Computed values

Within HSE06, interstitial O in amorphous InGaZnO4 (at a site where it rests at charge 0 as a peroxide ion, with O bonded to Ga at 2.00 Å, Zn at 2.28 Å, and O bonded to Ga at 1.93 Å, Zn at 2.14 Å, In at 2.43 Å) (remark: a learned potential made the glass; not checked against measurements, and a related check on crystals missed; a single hole may be bound too weakly; one site in one model) is found to have a transition level below conduction band (0/-1) of 0.80 eV, a transition level below conduction band (-1/-2) of 1.23 eV, a transition level above valence band (0/-1) of 1.56 eV and a transition level above valence band (-1/-2) of 1.13 eV.